Ru(CH3)Cp(CO)2 adsorbed on Ru(0001) precovered with 7.5 NH per nm², 1.59 nm² cell; rev-vdW-DF2 (remark: the layer has a lower arrangement that the search missed); shortest adsorbate-surface Ru-Ru bond length 2.81 Å; shortest interfacial C–Ru bond, adsorbate C to surface Ru 2.11 Å; shortest interfacial O–Ru bond, adsorbate O to surface Ru 2.20 Å; longest ruthenium-carbon bond length in the adsorbate 2.39 Å; maximum C-C bond length within the adsorbate 1.45 Å; internal C-O bond length of the adsorbate 1.25 Å
RuO4 adsorbed on the Al/Ru termination of RuAl(110); rev-vdW-DF2; shortest adsorbate-surface Ru-Ru bond length 2.44 Å; shortest interfacial Ru–Al bond, adsorbate Ru to surface Al 2.81 Å; shortest interfacial O–Al bond, adsorbate O to surface Al 1.90 Å; shortest interfacial O–Ru bond, adsorbate O to surface Ru 2.26 Å; internal Ru-O bond length of the adsorbate 2.15 Å
RuO4 adsorbed on Ru/Si-terminated CsCl-type RuSi(110) precovered with 7.2 CH3 per nm², 0.97 nm² surface supercell; rev-vdW-DF2 (remark: the surface itself rearranges; an adsorbed state may be short-lived); shortest adsorbate-surface Ru-Ru bond length 2.29 Å; shortest interfacial Ru–Si bond, adsorbate Ru to surface Si 2.84 Å; shortest interfacial O–Si bond, adsorbate O to surface Si 1.68 Å; shortest interfacial O–Ru bond, adsorbate O to surface Ru 2.18 Å; longest ruthenium-oxygen bond length in the adsorbate 2.23 Å